Simulation summary

We ran DFT (PBEsol) on the Sc_Hf defect in α-Hf (on 1 of 36 sublattice sites) and found that its density of states within about 0.4 eV of the Fermi level is 0.870 states/eV per atom.
When C substituting for N in SrFeNO2 (space group P4/mmm) (16.7% C) is calculated with DFT (PBE), the density of states within about 0.4 eV of the Fermi level is 0.481 states/eV per atom, the spin polarisation near the Fermi level is -14.37 %, the net spin moment of the cell is 12.21 μB and the largest spin moment on one atom is 2.229 μB.
When the neutral Cu_Al defect in trigonal Al₂Cu (space group P3̄m1, No. 164) (27-site supercell) is calculated with DFT (PBE), the density of states within about 0.4 eV of the Fermi level is 0.297 states/eV per atom.
When the neutral V_Th defect in cubic ThSc₃As₄ (space group Pm3̄m, No. 221) (32-site supercell) is calculated with r2SCAN+rVV10, the density of states within about 0.4 eV of the Fermi level is 0.198 states/eV per atom.
We ran PBE+D3(BJ) on the neutral Gaᵢ defect in orthorhombic SrGa₂Al₂ (space group Imm2, No. 44) (25-site supercell) and found that its density of states within about 0.4 eV of the Fermi level is 0.299 states/eV per atom.
We ran AM05 on the neutral V_As defect (6-fold site) in monoclinic WAs₂ (space group C2/m, No. 12) (36-site supercell) and found that its density of states within about 0.4 eV of the Fermi level is 0.478 states/eV per atom.
When the neutral V_Ti defect in trigonal TiPdGe (space group P31m, No. 157) (27-site supercell) is calculated with r2SCAN meta-GGA, the density of states within about 0.4 eV of the Fermi level is 0.588 states/eV per atom.
When the neutral Si_Ge defect in rhombohedral ordered Ge₀.₁₂₅Si₀.₈₇₅ (space group R3, No. 146) (32-site supercell) is calculated with DFT (PBEsol), the density of states within about 0.4 eV of the Fermi level is 0.134 states/eV per atom.
When the neutral V_Si defect (site 2 of 2) in 6R-CaSi₂ (24-site supercell) is calculated with DFT (PBEsol), the density of states within about 0.4 eV of the Fermi level is 0.269 states/eV per atom.
We ran DFT (PBE) on tetragonal Fe (space group I4/mmm, No. 139) and found that its density of states within about 0.4 eV of the Fermi level is 1.272 states/eV per atom and its largest spin moment on one atom is 1.586 μB. Experiment gives Fe (γ (fcc)) an ordered moment of 0.7 μB (for Fe, precipitates in fcc copper, 1.5-4.6 K, neutron diffraction).
When the Si_C defect (site 1 of 2) in rhombohedral Zr₃C₂ (space group R3m, No. 160) (dopant: Si, 12.5%) is calculated with DFT-LDA (remark: doubtful: the average over energy may be far from the value at the Fermi level itself, and can even change the other way), the density of states within about 0.4 eV of the Fermi level is 0.495 states/eV per atom.
When orthorhombic Fe₆Co₅Ni (space group Pmmm, No. 47) is calculated with DFT (PBEsol), the density of states within about 0.4 eV of the Fermi level is 0.995 states/eV per atom, the spin polarisation near the Fermi level is -68.98 % and the largest spin moment on one atom is 2.717 μB.
When NbVB4 (space group Immm) is calculated with AM05, the density of states within about 0.4 eV of the Fermi level is 0.378 states/eV per atom.
When Al substituting for Pt (site 2 of 3) in PdPtTe2 (space group Pm) (25% Al) is calculated with DFT (PBEsol), the density of states within about 0.4 eV of the Fermi level is 0.293 states/eV per atom.
When C substituting for N (site 2 of 3) in Hf3Ti2N5 (space group R-3m) (6.67% C) is calculated with DFT (PBE), the density of states within about 0.4 eV of the Fermi level is 0.370 states/eV per atom.
When hexagonal KAu₄In₆ (space group P6̄m2, No. 187) is calculated with LAK, the density of states within about 0.4 eV of the Fermi level is 0.309 states/eV per atom.
When a neutral Fe interstitial in MnFeTi2O6 (space group R3) (40-atom cell) is calculated with DFT (PBEsol) (remark: not the ground state), the density of states within about 0.4 eV of the Fermi level is 0.386 states/eV per atom, the spin polarisation near the Fermi level is -71.06 %, the net spin moment of the cell is 38 μB and the largest spin moment on one atom is 3.717 μB.
We ran DFT (PBE) on orthorhombic Si₂C (space group Imm2, No. 44) and found that its density of states within about 0.4 eV of the Fermi level is 0.136 states/eV per atom.
We ran DFT (PBEsol) on the neutral V_Mo defect (site 1 of 3) in trigonal TaWMo₃P₅ (space group P3m1, No. 156) (30-site supercell) and found that its density of states within about 0.4 eV of the Fermi level is 0.366 states/eV per atom.
We ran DFT (PBE) on the As_Se defect (next to 3 Ta) in hexagonal TaMoSe₄ (space group P6̄m2, No. 187) (on 1 of 16 sublattice sites) and found that its density of states within about 0.4 eV of the Fermi level is 0.378 states/eV per atom.
When the Hf_Ca defect in orthorhombic Ca₂Cu₆P₅ (space group Fmmm, No. 69) (on 1 of 4 sublattice sites) is calculated with r2SCAN meta-GGA, the density of states within about 0.4 eV of the Fermi level is 0.177 states/eV per atom.
We ran DFT (PBEsol) on shandite-type Rh₃Sn₂S₂ and found that its density of states within about 0.4 eV of the Fermi level is 0.455 states/eV per atom.
We ran DFT-LDA on cubic LiBeIrCu (space group F4̄3m, No. 216) and found that its density of states within about 0.4 eV of the Fermi level is 0.260 states/eV per atom.
When the neutral V_Zr defect in trigonal ZrTi₂N₃ (space group P3̄m1, No. 164) (24-site supercell) is calculated with DFT-LDA, the density of states within about 0.4 eV of the Fermi level is 0.356 states/eV per atom.
We ran optB86b-vdW on the neutral Al_Zn defect in rhombohedral ZnAl (space group R3̄m, No. 166) (50-site supercell) (remark: doubtful: the k-mesh, or the interpolation on it, may be too coarse) and found that its density of states within about 0.4 eV of the Fermi level is 0.316 states/eV per atom.
We ran DFT (PBEsol) on the Hf_W defect (3-fold site) in trigonal Ti₃W₃Al₂C₄ (space group P3̄m1, No. 164) (dopant: Hf, 11.1%) and found that its density of states within about 0.4 eV of the Fermi level is 0.386 states/eV per atom.
When the P_S defect (site 2 of 4) in hexagonal NbW₂SnS₈ (space group P6̄m2, No. 187) (on 1 of 24 sublattice sites) is calculated with GFN1-xTB (tight binding) (remark: doubtful: it relaxed to a cell whose proportions differ from the given one's by over 8%), the density of states within about 0.4 eV of the Fermi level is 0.357 states/eV per atom.
When the Nb_Mo defect in hexagonal MoPtTe₄ (space group P6̄m2, No. 187) (on 1 of 4 sublattice sites) is calculated with DFT-LDA, the density of states within about 0.4 eV of the Fermi level is 0.464 states/eV per atom.
When tetragonal WFeGa₂Ge₂ (space group P4̄m2, No. 115) is calculated with DFT-LDA, the density of states within about 0.4 eV of the Fermi level is 0.698 states/eV per atom, the spin polarisation near the Fermi level is -19.23 % and the largest spin moment on one atom is 1.529 μB.
We ran MS2 on orthorhombic CuS (space group Cmcm, No. 63) and found that its density of states within about 0.4 eV of the Fermi level is 0.300 states/eV per atom.
We ran r2SCAN meta-GGA on the neutral Al_Ga defect in trigonal GaAlNAs (space group P3m1, No. 156) (36-site supercell) (remark: doubtful) and found that its density of states within about 0.4 eV of the Fermi level is 0.095 states/eV per atom.
When orthorhombic ZrTiGe₂Si₂ (space group F222, No. 22) is calculated with DFT (PBE), the density of states within about 0.4 eV of the Fermi level is 0.370 states/eV per atom.